First-principles data

According to r2SCAN+rVV10, SrPb₂MgNb₂O₉ [P-3m1] (remark: doubtful: the cell and its end members may not have kept one structure) has an energy of mixing from Sr3MgNb2O9 and Pb3MgNb2O9 in the P-3m1 structure of -2.026 meV/atom.